## BaCrO3 (No. 221), with the lattice vectors of BaMoO3
SCAN results
near-Fermi-level density of states (DOS, window half-width ≈ 0.2 eV): 0.806 states/eV per atom
spin polarization around the Fermi energy: 99.90 %
largest local spin magnetic moment μ_spin: 2.228 μB

## AlB2-type HfB2, uniaxial strain ε = +3% along [11-20]
GGA-PBEsol results
near-Fermi-level density of states (DOS, window half-width ≈ 0.2 eV): 0.101 states/eV per atom
strain energy Es: 15.09 meV per atom
applied uniaxial stress (σ > 0 for tension): 16.24 GPa